Within RPBE on rescaled r2SCAN geometries, an extra C atom in amorphous Ta50Si20N30 (mean over cells, without zero-point energy) (remark: not checked against measurements; a cell of the glass isn't fully settled; the settled glass's own saddles weren't calculated, which makes the barrier unsure; for H in metallic glasses such barriers are mostly above the measured ones; a learned potential made the glass) is found to have an activation energy of permeation (per atom, from diamond) of 2.02 eV. Within PBEsol on rescaled r2SCAN geometries, an extra Br atom in amorphous Ti35Si22N43 (mean over cells, without zero-point energy) (remark: not checked against measurements; a saddle's energy may be too low, if the glass itself settled; leaves out a cell with no converged saddle; for H in metallic glasses such barriers are mostly above the measured ones; a learned potential made the glass) is found to have an activation energy of permeation (per atom, from Br2 gas) of 4.25 eV. an additional Ar atom in a-Ru50Ta50 (in one cell, at the highest saddle of the easiest endless path, with nearby atoms Ta 2.51, Ta 2.60, Ru 2.66, Ta 2.80, Ru 2.93, Ta 3.19 Å away, without zero-point energy) was studied in PBEsol on rescaled r2SCAN geometries (remark: not checked against measurements; for H in metallic glasses such barriers are mostly above the measured ones; a learned potential made the glass), where its activation energy of permeation (per atom, from Ar gas) equals 8.68 eV. an additional N atom in a-Ti35Al15N50 (single supercell, highest saddle of the minimax percolating path, d(Al) = 1.87 Å, d(Ti) = 1.91, 1.91, 2.19 Å, ZPE-uncorrected) was studied in RPBE on rescaled r2SCAN geometries (remark: not checked against measurements; exchange with the host's own atoms wasn't searched, and may be easier; for H in metallic glasses such barriers are mostly above the measured ones; a learned potential made the glass), where its activation energy of permeation (per atom, from N2 gas) equals 1.09 eV and its activation energy of diffusion equals 2.90 eV. an additional C atom in a-W36Si14N50 (single supercell, highest saddle of the minimax percolating path, d(N) = 1.96 Å, d(W) = 1.97, 2.09, 2.13 Å, ZPE-uncorrected) was studied in PBEsol on rescaled r2SCAN geometries (remark: not checked against measurements; a cell of the glass isn't fully settled; the settled glass's own saddles weren't calculated, which makes the barrier unsure; for H in metallic glasses such barriers are mostly above the measured ones; a learned potential made the glass), where its activation energy of permeation (per atom, from diamond) equals 3.32 eV. Within PBEsol on rescaled r2SCAN geometries, an extra S atom in amorphous TaN (mean over cells, without zero-point energy) (remark: not checked against measurements; the glass itself settled at a saddle, which makes this unsure; one hop may have a higher saddle; leaves out a cell with no converged saddle; for H in metallic glasses such barriers are mostly above the measured ones; a learned potential made the glass) is found to have an activation energy of permeation (per atom, from triplet S2 gas) of 2.17 eV. Within PBEsol on rescaled r2SCAN geometries, an extra B atom in amorphous WSi2 (in one cell, at the highest saddle of the easiest endless path, with nearby atoms Si 1.96, Si 2.03, W 2.16, W 2.28, W 2.50 Å away, without zero-point energy) (remark: not checked against measurements; for H in metallic glasses such barriers are mostly above the measured ones; a learned potential made the glass) is found to have an activation energy of permeation (per atom, from α-rhombohedral B) of 1.67 eV.